Si-site La near the a-La$_2$O$_3$/a-SiO$_2$ interface, 2.7 Å into the amorphous SiO2 from interface 1, at a site bonded to 4 O | TASK (remark: one site in one model; shallow levels aren't counted; includes a wider rearrangement of the stack) | q for E$_{VBM}$ ≤ E$_F$ ≤ E$_{CBM}$ in a-La$_2$O$_3$ -1 e